formula; symmetry; case; theory; remark; result
TiMoTe4; P-6m2; +3% biaxial strain in the (0001) plane, other dimensions held; rev-vdW-DF2; -; "average nearest-neighbor distance 2.789 Å; d_min(Mo–first shell) 2.781 Å; distance from molybdenum to the furthest atom in its first coordination sphere 2.781 Å"
ZrPtS₂Se₂; -; atomically thin sheet; PBEsol; -; "average nearest-neighbor distance 2.466 Å; out-of-plane distance between the outermost atoms 3.170 Å; lattice parameter along the a axis 3.642 Å; b-axis length 6.002 Å; average nearest-neighbor distance at the 6-coordinate Pt site 2.478 Å"
Al3InGa2N6; P3m1; on the lattice of Sc3InGa2N6; PBEsol; -; "average nearest-neighbor distance 1.997 Å; average nearest-neighbor distance at the 4-coordinate Al site 2.025 Å"
pre-perovskite PbTiO₃; I4/m; +2% uniaxial strain along [110], other dimensions held; PBE; -; "average nearest-neighbor distance 1.933 Å; d_min(Pb–first shell) 2.256 Å; distance from lead to the furthest atom in its first coordination sphere 2.646 Å"
GeTiO4; Cmmm; on the lattice of GeSiO4; PBE; -; "average nearest-neighbor distance 1.843 Å; average nearest-neighbor distance at the 6-coordinate Ti site 1.882 Å"
NaAs; P4/mmm; on the lattice of NaSb; PBEsol; -; "average nearest-neighbor distance 3.237 Å; average nearest-neighbor distance at the 12-coordinate As site 3.292 Å"
hexagonal ordered Hf₀.₅Ti₀.₅N; P-6m2; on the lattice of HfZrN2; PBE; -; "average nearest-neighbor distance 2.276 Å; average nearest-neighbor distance at the 6-coordinate Ti site 2.268 Å"
Ti2SiGe; P-6m2; +2% biaxial strain in the (11-20) plane, other dimensions held; PBEsol; -; "average nearest-neighbor distance 2.599 Å; d_min(Ti–first shell) 2.587 Å; distance from titanium to the furthest atom in its first coordination sphere 2.640 Å"
trigonal HfZr₂CN₂; P3m1; +2.4% uniaxial strain along [0001], other dimensions held; PBEsol; -; "average nearest-neighbor distance 2.291 Å; d_min(C–first shell) 2.275 Å; distance from carbon to the furthest atom in its first coordination sphere 2.320 Å"
rhombohedral Fe₂Pt; R32; on the lattice of Ru2Pt; PBEsol; -; "average nearest-neighbor distance 2.672 Å; average nearest-neighbor distance at the 12-coordinate Fe site 2.696 Å"
orthorhombic WMn; Cmmm; +3.38% shear strain between [100] and [001]; PBE; -; "average nearest-neighbor distance 2.541 Å; d_min(Mn–first shell) 2.541 Å; distance from manganese to the furthest atom in its first coordination sphere 3.138 Å"
orthorhombic KYSn₂O₆; Amm2; -; r2SCAN; doubtful; "average nearest-neighbor distance 2.132 Å; lattice parameter along the a axis 8.098 Å; b-axis length 5.674 Å; c lattice constant 5.768 Å; average nearest-neighbor distance at the 6-coordinate Sn site 2.042 Å"
cubic NdRh₃C; Pm-3m; +1.5% biaxial strain in the (001) plane, other dimensions held; PBEsol; -; "average nearest-neighbor distance 2.275 Å; d_min(Nd–first shell) 2.971 Å; distance from neodymium to the furthest atom in its first coordination sphere 2.993 Å"
Sr2TiNbO6; P4/mmm; -3% biaxial strain in the (001) plane, other dimensions held; PBE; -; "average nearest-neighbor distance 2.105 Å; d_min(Nb–first shell) 1.943 Å; distance from niobium to the furthest atom in its first coordination sphere 2.014 Å"
monoclinic InSb₃Se₃Te₃; Cm; on the lattice of BiSb3Se3Te3; PBE+D3(BJ); -; "average nearest-neighbor distance 2.875 Å; average nearest-neighbor distance at the 6-coordinate In site 2.938 Å"
GeSb₂STe₃; -; atomically thin sheet, +3% uniaxial strain in its plane, at right angles to a shortest lattice vector, other dimensions held; r2SCAN; -; "average nearest-neighbor distance 2.843 Å; out-of-plane distance between the outermost atoms 10.78 Å; d_min(S–first shell) 2.637 Å; distance from sulfur to the furthest atom in its first coordination sphere 2.899 Å"